First-principles data

ordered Ga0.25Al0.75P in P-43m, Li substitutional on Al, alloy with ordered site occupancies by DD-RSH-CAM → distance from the Li atom to its nearest neighbour, P (charge -2) 2.38 Å, displacement of the Li atom from the lattice site (charge -2) 0.00 Å